Computed values

RPBE//r²SCAN+rVV10 run on GaN (0001) slab carrying 0.75 Cl per top Ga, etch step *GaCl2 + HCl(g) → *GaCl2-Cl + H (on 1 N), where Cl is shared with Ga and Ga (HCl splitting its H-Cl bond), in-plane supercell area: 1.05 nm2 (remark: not checked against measurements; a higher saddle may lie on the way; a lower path may exist; the polar slab has an unscreened field; the saddle covers only a later part of the step) finished: forward activation barrier starting from the adsorbed reactant = 2.98 eV, saddle-point energy relative to the separated reactants = 3.03 eV, overall activation barrier (maximum energy increase from any state to a subsequent one) = 3.03 eV
rev-vdW-DF2//r²SCAN+rVV10 run on clean Si(001)-2×1, reaction PH2C(CH3)3(g) → PHC(CH3)3* + H* (dissociative adsorption) at neighbouring atoms of two dimers in one row (bare Si and bare Si), 2.36 nm² cell (remark: r2SCAN+rVV10 missed its lab check on barriers; the path was followed in a higher electronic state) finished: surface reaction barrier from the adsorbed reactant, E_act = 0.62 eV
rev-vdW-DF2//r²SCAN+rVV10 run on bare Ir(111) surface, reaction SiMe3(NMe2) → SiMe3* + NMe2* (dissociative adsorption), 1.02 nm² simulation cell (remark: r2SCAN+rVV10 missed its lab check on barriers; a structure isn't fully relaxed) finished: surface reaction barrier from the adsorbed reactant, E_act = 1.05 eV, ΔETS with reactants at infinite separation as reference = -0.04 eV, reverse barrier relative to an intermediate state = 1.28 eV, effective energy barrier (largest climb from any state to any later state on the path) = 1.05 eV
HSE06-D3(BJ)//r²SCAN+rVV10 with a ωB97M-V cluster correction run on H-terminated Ge(100)-(2×1) (one H per dimer atom), etch step (*Ge)2(*GeH)Ge• + CCl4(g) → (*Ge)2(*GeH)GeCl + CCl3(g) (the dangling bond taking Cl from CCl4), lateral cell size: 1.28 nm² (remark: r2SCAN+rVV10 missed its lab check on barriers; semilocal DFT tends to lower or remove radicals' barriers) finished: E(TS) − E(adsorbed reactants) = 0.19 eV, saddle-point energy relative to the separated-reactant asymptote = -0.12 eV, Ea,rev (from adsorbed products) = 0.99 eV, max(E_later − E_earlier) over all pairs of states on the reaction pathway, desorption included = 0.27 eV
HSE06-D3(BJ)//r²SCAN+rVV10 with a ωB97M-V cluster correction run on α-cristobalite SiO2(101) with 4.9 single silanols per nm², reaction O-SiH(NMe2)2* + MeOH → O-SiH(NMe2)(OMe)* + HNMe2 (co-reactant's ligand exchange; following O-H* + SiH(NMe2)3 → O-SiH(NMe2)2* + HNMe2; the grafted Si is bonded to one O of the surface), 1.63 nm² cell (remark: r2SCAN+rVV10 missed its lab check on barriers) finished: E(TS) − E(adsorbed reactants) = 0.93 eV, saddle-point energy relative to the reactant asymptote = 0.15 eV, activation barrier for the reverse reaction, starting from the adsorbed products = 0.97 eV
r²SCAN+rVV10 run on clean GaAs(111)B(2×2) slab, reaction PH2C(CH3)3(g) → PHC(CH3)3* + H* (dissociative adsorption) at two atoms of one trimer (bare As and bare As), 1.66 nm² simulation cell (remark: this method missed its lab check on barriers) finished: surface reaction barrier from the adsorbed reactant, E_act = 2.27 eV, ΔETS with reactants at infinite separation as reference = 1.85 eV, backward reaction barrier = 1.88 eV, effective energy barrier (largest climb from any state to any later state on the path) = 2.27 eV
HSE06-D3(BJ)//r²SCAN+rVV10 run on β-Si3N4(0001) surface with 6.0 F atoms and 6.0 NH groups per nm², etch step (*N)SiF3 + COF2(g) → *N(COF) + SiF4(g) (COF2 breaking the last Si-N back bond; once the site has reacted with 2 HF), lateral cell size: 1.50 nm² (remark: r2SCAN+rVV10 missed its lab check on barriers) finished: E(TS) − E(adsorbed reactants) = 2.87 eV, saddle-point energy relative to the separated-reactant asymptote = 2.54 eV, Ea,rev (from adsorbed products) = 3.60 eV, max(E_later − E_earlier) over all pairs of states on the reaction pathway, desorption included = 2.87 eV
RPBE//r²SCAN+rVV10 run on bare Co(0001) surface, reaction Cl* + H* → HCl (ligand's removal by adsorbed hydrogen; following HCl → Cl* + H*), 0.84 nm² simulation cell (remark: not checked against measurements) finished: activation energy = 1.48 eV, Ea,rev (from adsorbed products) = -0.03 eV, max(Ej − Ei) over all states i and later states j of the reaction path, including the desorbed state = 1.51 eV